With optB86b-vdW, we obtain for CrNi3 (Pmmm) (+1.5% biaxial strain in the (001) plane) a net magnetic moment of 0.00 μB per atom. Calculations on Gd4PtHg2Ga (No. 47) with r2SCAN+SOC yield a net magnetic moment of 3.65 μB per atom. With r2SCAN meta-GGA, we obtain for FeCu2Ga (No. 225) (at 6 GPa) a net magnetic moment of 0.74 μB per atom. With PBEsol+SOC, we obtain for PuRh2Si2 (No. 139) (+2% biaxial strain in the (100) plane) (remark: not the ground state) a net magnetic moment of 0.96 μB per atom. With HSEsol, we obtain for Ni2Pd2Cu (No. 63) a net magnetic moment of 0.42 μB per atom. With r2SCAN meta-GGA, we obtain for H2V2O5 (No. 12) (-1.2% biaxial strain in the (001) plane) a net magnetic moment of 0.22 μB per atom. With r2SCAN meta-GGA, we obtain for Co5Ni3Pt2 (Amm2) (+4.5% shear strain between [010] and [001]) a net magnetic moment of 1.27 μB per atom. Calculations on Co2PtCu2 (No. 166) with r2SCAN meta-GGA yield a net magnetic moment of 0.78 μB per atom. Calculations on Mn4ZnGaC2 (No. 187) with SCAN yield a net magnetic moment of 1.23 μB per atom. With r2SCAN meta-GGA, we obtain for FeSi-type CrGe (at 3 GPa) a net magnetic moment of 0.94 μB per atom. Calculations on Fe6AlGe (No. 123) with WC yield a net magnetic moment of 1.66 μB per atom. With DFT (PBEsol), we obtain for CrNi3Al2 (No. 65) (spins parallel) a net magnetic moment of 0.54 μB per atom. With AM05, we obtain for Rb2MoBr5I (No. 107) a net magnetic moment of 0.22 μB per atom. With DFT (PBEsol), we obtain for Fe3PtNi4 (No. 47) (-1% uniaxial strain along [100]) a net magnetic moment of 1.36 μB per atom. Calculations on UNiC2 (No. 129) with HSE06 hybrid DFT yield a net magnetic moment of 0.56 μB per atom. Calculations on Rb2CuBrCl2I (No. 38) with DFT (PBEsol) (remark: not the ground state; doubtful: two programs disagree under PBEsol) yield a net magnetic moment of 0.14 μB per atom. With DFT (PBEsol), we obtain for Co2Ru4Ni6Cu3 (No. 12) (-0.75% uniaxial strain along [010]) a net magnetic moment of 0.24 μB per atom. With SOGGA, we obtain for Hf5Mn4Cu (P4/mmm) (+1.2% uniaxial strain along [110]) a net magnetic moment of 0.20 μB per atom. Calculations on Ni2FeGaN (No. 123) with r2SCAN meta-GGA yield a net magnetic moment of 0.44 μB per atom. With HSE06 hybrid DFT, we obtain for ErAlB2O6 (No. 148) a net magnetic moment of 0.30 μB per atom. With r2SCAN meta-GGA, we obtain for PbCrF6 (No. 87) a net magnetic moment of 0.25 μB per atom. With SOGGA, we obtain for Co2Rh3Al3 (No. 123) a net magnetic moment of 0.43 μB per atom. With r2SCAN+rVV10, we obtain for Ba2NiP2 (No. 139) a net magnetic moment of 0.40 μB per atom. Calculations on Co2O (Pnnm) with DFT (PBEsol) yield a net magnetic moment of 1.34 μB per atom.